zinc blende Ge₀.₅Si₀.₅, Ca-on-Si substitution, ordered model, neutral, Ca relaxed off the site, 1e20 defects/cm³ by HSE06 (partly with r²SCAN force constants) + T-matrix and Boltzmann transport (remark: the same calculation in r2SCAN missed its lab check; rough, as its electronic state depends on the k-points; the real, disordered material conducts heat much less well; rough, as it relaxed to another structure than r2SCAN's; that move may be an artifact of one k-point; rough, as its distortion may be an artifact of one k-point) -> lattice thermal conductivity at 200 K 32.3 W/(m K), lattice thermal conductivity at 400 K 21.1 W/(m K), lattice thermal conductivity at 600 K 17.0 W/(m K)